PBE gives a Bi-for-Sr substitution (BiSr) in HfSrO3 (Imma, #74) (1 in 6) (remark: doubtful: the cells may differ in a second way, such as a distortion that only some of them made, so their differences needn't come from the stated change) a mean distance between the dopant and its 5 nearest neighbours of 2.558 Å.
PBEsol gives a Br-for-S substitution (BrS) in Ag2S (Cmcm, #63) (under -2.4% of biaxial strain in the (001) plane, 1 in 8) a mean distance between the dopant and its 5 nearest neighbours of 2.793 Å and a lattice volume change on a per-atom basis of 0.727 %.